Calculated properties

## rhombohedral CoNiSi₄ (112̄0) (space group R3̄m), 3.8 Å film
DFT-PBEsol results
surface energy: 1.74 J/m2

## tetragonal Ti₂AuCu (110) (space group P4mm), 9.0 Å film
DFT-r2SCAN results
remark: doubtful: it includes the strain energy of another functional's geometry
surface energy: 1.79 J/m2

## tetragonal Hf₂ZrTi₂N₅ (110) (space group I4/mmm), 6.6 Å film
PET-MAD-S 1.6 (machine-learned potential) results
surface energy: 1.40 J/m2

## Li2PtSb (space group F-43m), (110) surface, 4.5 Å film
DFT-PBE results
surface energy: 0.56 J/m2

## tetragonal Sr₂ZrTiO₆ (100) (space group I4/m), 11.2 Å film
DFT-r2SCAN results
surface energy: 1.19 J/m2

## hexagonal CrMoCN (112̄0) (space group P6̄m2), 5.5 Å film
PET-OMat-S (machine-learned potential) results
surface energy: 2.51 J/m2

## tetragonal Th₂Al (101) (space group I4/mcm), 9.0 Å film
r2SCAN+SOC results
remark: doubtful: it includes the strain energy of another functional's geometry
surface energy: 1.32 J/m2

## galena (lead sulphide) (space group Fm3̄m), (001) surface, 9.0 Å film
PET-OMat-S (machine-learned potential) results
surface energy: 0.24 J/m2

## InAlO3 (space group R3c), (11-20) surface, 5.2 Å film
SevenNet-l3i5 (machine-learned potential) results
surface energy: 1.09 J/m2

## orthorhombic Zr₂Ti₂VN₅ (010) (space group Imm2), 6.5 Å film
PET-OMat-S (machine-learned potential) results
surface energy: 1.05 J/m2

## orthorhombic TaW₂Mo₃ (010) (space group Cmm2), 6.7 Å film
vdW-DF-cx results
remark: doubtful: it includes the strain energy of another functional's geometry
surface energy: 3.56 J/m2

## oldhamite (calcium sulphide), (001) surface, 8.5 Å film
PW91 results
surface energy: 0.43 J/m2

## antifluorite dimagnesium stannide (110) (space group Fm3̄m), 11.9 Å film
DFT-r2SCAN results
surface energy: 0.69 J/m2

## hexagonal zirconium mononitride (101̄0) (space group P6₃/mmc), 5.5 Å film
DFT-r2SCAN results
surface energy: 2.09 J/m2

## L12 MgAg3 (space group Pm-3m), (111) surface, 9.4 Å film
DFT (LDA) results
remark: doubtful: it includes the strain energy of another functional's geometry
surface energy: 1.11 J/m2

## trigonal In₃AsSb₂ (112̄0) (space group P3m1), 6.8 Å film
PET-OMAD-S (machine-learned potential) results
surface energy: 0.44 J/m2

## orthorhombic KMnFeAs₂ (110) (space group Cmme), 7.3 Å film
DFT (LDA) results
remark: doubtful: it includes the strain energy of another functional's geometry
surface energy: 1.26 J/m2

## argutite (germanium oxide), (101) surface, 4.8 Å film
PBEsol+D3(BJ) results
remark: doubtful: it includes the strain energy of another functional's geometry
surface energy: 1.61 J/m2

## tetragonal PtCuAl₄ (101) (space group P4/mmm), 10.1 Å film
PET-MAD-S 1.6 (machine-learned potential) results
surface energy: 1.23 J/m2

## rutile-type tungsten(IV) oxide (100), 9.9 Å film
BLYP results
remark: doubtful: it includes the strain energy of another functional's geometry
surface energy: 1.48 J/m2

## rock-salt MgS (space group Fm-3m), (001) surface, 10.4 Å film
MACE-MPA-0+D3(BJ) (machine-learned potential) results
surface energy: 0.71 J/m2

## Fe3MnPtNi (space group P4mm), (110) surface, 7.2 Å film
DFT-r2SCAN results
remark: doubtful: it includes the strain energy of another functional's geometry
surface energy: 2.04 J/m2

## Cu3Au-type VPt₃ (111), 13.6 Å film
PET-OMat-S (machine-learned potential) results
surface energy: 1.56 J/m2

## NaMgF3 (space group Pnma), (001) surface, 5.4 Å film
MACE-MPA-0 (machine-learned potential) results
surface energy: 0.62 J/m2